First-principles data

| Compound | Space group | Case | Functional | Result |
|---|---|---|---|---|
| orthorhombic Ti$_2$SnO$_6$ | Pnnm | - | r²SCANh | computed band gap 3.20 eV |
| orthorhombic Y$_3$InO$_6$ | Cmc2$_1$ | temperature: 300 | HSE06 | lattice thermal conductivity in its best direction at 300 K by the Boltzmann equation in HSE06 4.89 W/(m K); mean lattice thermal conductivity with one isotope of each element at 300 K by the Boltzmann equation in HSE06 3.75 W/(m K); share of the heat-carrying phonons' scattering that is by four-phonon collisions at 300 K by the Boltzmann equation in HSE06 9.2 %; free path beyond which half of the heat is carried at 300 K by the Boltzmann equation in HSE06 34.0 nm; lattice thermal conductivity along a at 300 K by the Boltzmann equation in HSE06 3.21 W/(m K); lattice thermal conductivity along b at 300 K by the Boltzmann equation in HSE06 3.15 W/(m K) |